Simulation summary

* two-atom system of uncharged Zn and Pt in free space, lowest unrestricted SCF solution located: scalar-relativistic r²SCAN ⟨S²⟩ value at R = 0.35 Å 2.01, ⟨S²⟩ value at R = 0.4 Å 2.01, ⟨S²⟩ value at R = 0.45 Å 2.00, ⟨S²⟩ value at R = 0.5 Å 0.00, ⟨S²⟩ value at R = 0.6 Å 0.00, ⟨S²⟩ value at R = 0.7 Å 0.00
* amorphous SiO₂ with 4.1 OH/nm², reaction O-H* + SiH3(NSi2H6) → O-SiH3* + disilazane, surface cell area 1.45 nm², p = 10 Pa: transition-state theory on optB88-vdW//r²SCAN+rVV10 (remark: r2SCAN+rVV10 missed its lab check on sticking probabilities; one patch of a glass that a learned potential made; the slab has a lower form) activation energy for reaction out of the adsorbed state from the Arrhenius equation at 250 °C 0.53 eV, log10(k/s⁻¹) from the adsorbed state at 250 °C 6.0, log10 kr (reverse reaction, kr in s⁻¹) at 250 °C 2.8, log10 of the reactive sticking coefficient at 250 °C -3.4
* t-HfO₂:Sc (P42/nmc) with 6.25% Sc on the cation sublattice and 1.56% charge-compensating V_O on the O sublattice, epitaxially strained to the (001) plane of the polar phase at -3% biaxial strain, in its own lowest-energy orientation, single Hf₃₀Sc₂O₆₃ SQS: LDA (remark: not checked against measurements) min(apc, bpc, cpc) 4.827 Å, median of the three pseudocubic lattice parameters 5.019 Å, length of the longest pseudocubic cell edge 5.127 Å
* clean monoclinic HfO₂(001), ordered monolayer of the thiol C11H24OS (R-SH → RS* + H*, R = 11-hydroxyundecyl, H* on a surface anion), areal density 3.79 nm⁻², 1-molecule supercell: r²SCAN+rVV10 on rev-vdW-DF2 geometries (remark: not checked against measurements) grafting energy per molecule from the vapour onto the ungrafted surface (favourable when negative) -2.77 eV
* Si(100)-(2×1), with one OH and one H on each dimer, and every OH on the same side of the row, surface O atom (bonded to Si; accepting an H bond from N, accepting an H bond from O; level with the adsorbate-free surface's top heavy atom) beside reacted Sn(NMe2)4 (split into C6H19N3Sn (with H from the slab, on Si) and C2H6N (on Si)), coverage 0.85 per nm²: r²SCAN on r²SCAN+rVV10 geometries (remark: other products may be lower) Bader effective charge of oxygen in the ground state -1.51 e, net Bader charge of the core-ionized oxygen atom, core-hole charge included -0.89 e
* pristine ruthenium (0001) substrate, Zn atom (bonded to 3 Ru of the surface) of the adsorbed product of the step ZnEt* → Zn* + Et* (earlier: ZnEt2 dissociates at its bond to Et), adsorbate coverage of 0.99 per nm²: RPBE ΔSCF on r²SCAN+rVV10 geometries (remark: its lab check passed, but had no case like this; its calibration, in a metal, may not carry over; the product may have lower forms) Fermi-referenced Zn 2p3/2 XPS binding energy calibrated to a single measured peak 1021.23 eV
* the reaction SiClN(C(CH3)(NCH(CH3)2))(CH(CH3)2)* → iPr-amd* + SiCl* on Ni/Si-terminated NiSi(111), iPr-amd: N,N'-diisopropylacetamidinate: rev-vdW-DF2 N-Si bond length in the transition state (breaking bond) 2.59 Å, magnitude of the imaginary frequency at the transition state in the rigid-slab approximation 59 cm-1, net Bader charge of the adsorbate at the transition state -0.66 e, ΔZPE‡ (forward) -0.03 eV
* monoclinic InGaZnO₄ (IGZO) in #10, Zr-on-Ga substitution, Ga and Zn ordered in rows, charge +1, atom: Ga with 5 O at 1.87 to 2.43 Å, 3.2 Å from the defect: HSE06 ΔSCF on r²SCAN geometries (remark: such values missed their lab check, which had only other elements) Ga 2p XPS chemical shift relative to the defect-free host 0.54 eV